* Ba2Nb5O9 in P4/mmm, Sb substituting for Nb (5-fold site), 1 in 10: DFT-r2SCAN ΔE$_{sub}$ 5.22 eV
* strontium triarsenide (SrAs$_{3}$) in C2/m, arsenic-site phosphorus (P$_{\mathrm{As}}$) (3-fold site), 1-in-48 replacement: DFT-PBEsol near-Fermi-level density of states (DOS, window half-width ≈ 0.4 eV) 0.158 states/eV per atom
* La$_{2}$Ni$_{2}$Ga intermetallic in P4/mbm: DFT-PBEsol lowest optical phonon frequency at Γ (imaginary shown as negative) 40.54 1/cm
* TaNb$_{4}$Se$_{4}$ (tantalum niobium selenide) in I4/m: PBEsol+DMFT max. long-lived d moment (PM state) 0.107 Bohr magnetons, maximum short-time (τ = 0) d-shell moment 1.699 Bohr magnetons, effective mass enhancement 1.104
* Hf1 Pt1 S2 Se2 in P-3m1, selenium-site antimony (Sb$_{\mathrm{Se}}$), 1-in-8 replacement: DFT (LDA) (remark: doubtful: the moment doesn't fit the electron count, so bands are partly filled on this k-mesh) total spin magnetic moment of the cell 0.811 Bohr magnetons, maximum spin magnetic moment on a single atom 0.299 Bohr magnetons
* InGa2AlAs4 in Pm, neutral As vacancy (next to 2 Al, 1 Ga and 1 In), 32-atom cell: DFT (LDA) (remark: doubtful) total spin magnetic moment of the cell 0.155 Bohr magnetons, maximum spin magnetic moment on a single atom 0.011 Bohr magnetons
* Cs3H2F in Immm, Ba substituting for Cs (site 2 of 2), 1 in 27: optPBE-vdW theoretical max. energy gap near E$_{F}$ 2.775 eV, theoretical energy separation between the highest filled and lowest empty states 0.000 eV
* tetratantalum hafnium pentacarbide (HfTa$_{4}$C$_{5}$) in I4/m: DFT-PBEsol ΔE$_{f}$ -0.77 eV/atom
* actinium oxybromide (AcOBr) in P4/nmm, (100) surface plane, d$_{slab}$ = 8.5 Å: DFT-HSE06 surface energy 0.61 J m⁻²
* YAuGa$_{6}$ intermetallic in P4/mmm, neutral yttrium antisite on the gallium site (Y$_{\mathrm{Ga}}$) (next to 5 Ga), 32-site supercell, all Δμ = 0 relative to the elemental phases: AM05 (remark: doubtful: it includes the strain energy of another functional's geometry) energy of formation -0.04 eV
* Mn3Fe4 in I4/mmm: DFT-r2SCAN average volume per atom 11.3 Å³/atom
* LaRh$_{4}$Ge$_{2}$ (lanthanum rhodium germanide) in P4$_{2}$/mnm, (100) surface plane, d$_{slab}$ = 11.6 Å: DFT-PBEsol workfunction 4.57 eV
* MgPb$_{2}$Se$_{3}$ (magnesium lead selenide) in P-3m1, (10-10) surface plane, d$_{slab}$ = 3.6 Å: DFT-HSE06 theoretical direct band gap 1.601 eV
* ZrPd$_{2}$Ag intermetallic in P4/mmm, neutral vacant silver site (Va$_{\mathrm{Ag}}$), 32-atom host supercell: DFT-r2SCAN near-Fermi-level density of states (DOS, window half-width ≈ 0.4 eV) 0.409 states/eV per atom
* HfZrAg$_{2}$ intermetallic in P4mm, zirconium-site niobium (Nb$_{\mathrm{Zr}}$), x_Nb = 25%: AM05 near-Fermi-level density of states (DOS, window half-width ≈ 0.4 eV) 0.548 states/eV per atom
* Mg1 Pb2 S1 Se2 in Imm2, (010) surface plane, d$_{slab}$ = 5.9 Å: DFT-HSE06 theoretical E$_{gap}$ 1.69 eV
* Ta$_{4}$Mn$_{5}$Al intermetallic in P4/mmm, neutral vacant tantalum site (Va$_{\mathrm{Ta}}$) (8-fold site), 40-site supercell, all Δμ = 0 relative to the elemental phases: r2SCAN+rVV10 (remark: doubtful: it includes the strain energy of another functional's geometry) energy of formation 4.69 eV
* TiNb$_{2}$Mo$_{4}$Al intermetallic in R-3m, (10-10) surface plane, d$_{slab}$ = 6.5 Å: DFT-HSE06 theoretical E$_{gap}$ 0.00 eV
* Ca$_{6}$Sc$_{2}$Cu$_{3}$Au$_{5}$ intermetallic in I4mm: DFT-r2SCAN ΔE$_{f}$ -0.54 eV/atom
* S4 Se1 Sr5 in C2/m, (100) surface plane, d$_{slab}$ = 18.4 Å: DFT-PBEsol surface energy 1.18 J m⁻²
* Cs$_{2}$BaSn$_{2}$S$_{4}$ (cesium barium tin sulfide) in C2/m: DFT-r2SCAN average volume per atom 33.9 Å³/atom
* Co5B2Si in Fmmm, neutral B-on-Si antisite, 32-atom cell: DFT-HSE06 (remark: doubtful: the cells may be in different spin or electronic states, so their differences needn't come from the stated change) near-Fermi-level density of states (DOS, window half-width ≈ 0.4 eV) 0.170 states/eV per atom, spin polarization near E$_{F}$ 7.31 %, total spin magnetic moment of the cell 28.89 Bohr magnetons, maximum spin magnetic moment on a single atom 1.738 Bohr magnetons
* Ti$_{3}$Au$_{5}$ intermetallic in P4/mmm, (110) surface plane, d$_{slab}$ = 12.0 Å: AM05 net spin moment 0.26 μ_B/atom
* Zr4CuC2N in R-3m, (11-20) surface, 6.6 Å film: HISS workfunction 2.83 eV